Task: estimate the PBE result for Os(0001) at +2% strain, 25 °C, 10000 Pa.
Answer: lowest energy of exchange with the subsurface layer 0.00 eV and OH + H reaction barrier 0.86 eV

Q: What does PBE give for Ag3Pd/Pd(111) at 150 °C?
A: The lowest energy of exchange with the subsurface layer is 0.13 eV, the metal–CO stretching wavenumber at the top site is 446 cm-1, the T_des is 428 K and the CO* coverage is 0.25 ML.

Q: What does RPBE give for the Cu3Ga overlayer on Ir/Ru(0001) (strain −1%, 300 °C, 10000 Pa)?
A: The lowest energy of exchange with the subsurface layer is 0.97 eV and the O + H activation energy E_a is 1.09 eV.

Q: What does PBE give for Ag3Pd on Au/Ag(111) at a temperature of 150 °C?
A: The lowest energy of exchange with the subsurface layer is -0.59 eV, the energy of adsorption of CO on the surface is -1.37 eV and the C-O stretch freq. (CO, top site) is 2034 cm-1.